DFT results

## In$_{3}$AlN$_{2}$Sb$_{2}$ (space group #25)
GGA-PBEsol results
longest Sb bond length in the first coordination shell: 3.298 Å

## Ni$_{6}$In$_{2}$BiSb (space group #25), +1% biaxial strain in the (100) plane
r²SCAN results
longest Sb bond length in the first coordination shell: 2.717 Å
(100) out-of-plane strain: -0.963 %

## Ga3AlSb4 (space group Pmm2), +1.5% uniaxial strain along [010]
GGA-PBEsol results
longest Sb bond length in the first coordination shell: 2.681 Å
strain averaged over the two transverse directions: -0.369 %

## Al$_{2}$AsSb (space group #21), -1.5% uniaxial strain along [100]
GGA-PBEsol results
longest Sb bond length in the first coordination shell: 2.655 Å
strain averaged over the two transverse directions: 0.511 %

## GaAlSb$_{2}$ (space group #12), -1% biaxial strain in the (001) plane
r²SCAN results
longest Sb bond length in the first coordination shell: 3.341 Å
(001) out-of-plane strain: 0.996 %

## chromium diantimonide (space group #43), -1.5% biaxial strain in the (010) plane
GGA-PBE results
longest Sb bond length in the first coordination shell: 2.892 Å
(010) out-of-plane strain: 0.782 %

## InGa$_{3}$As$_{2}$Sb$_{2}$ (space group #6), -2% biaxial strain in the (001) plane
GGA-PBEsol results
longest Sb bond length in the first coordination shell: 2.775 Å
(001) out-of-plane strain: 1.329 %

## BiSbSeTe$_{2}$ (space group #11), +0.8% biaxial strain in the (010) plane
PBE+D3(BJ) results
longest Sb bond length in the first coordination shell: 3.260 Å
(010) out-of-plane strain: -0.441 %

## In$_{4}$PAs$_{2}$Sb (space group #8), -1.5% biaxial strain in the (001) plane
GGA-PBEsol results
longest Sb bond length in the first coordination shell: 2.775 Å
(001) out-of-plane strain: 1.415 %

## Ga$_{8}$P$_{3}$As$_{2}$Sb$_{3}$ (space group #6), -1.2% biaxial strain in the (100) plane
GGA-PBE results
longest Sb bond length in the first coordination shell: 2.656 Å
(100) out-of-plane strain: 0.527 %

## Ag$_{3}$Sb (space group #25), +1% biaxial strain in the (001) plane
GGA-PBEsol results
longest Sb bond length in the first coordination shell: 3.184 Å
(001) out-of-plane strain: -1.248 %

## Sn$_{5}$SbAs$_{6}$ (space group #8), +1% biaxial strain in the (100) plane
GGA-PBE results
longest Sb bond length in the first coordination shell: 2.789 Å
(100) out-of-plane strain: -0.918 %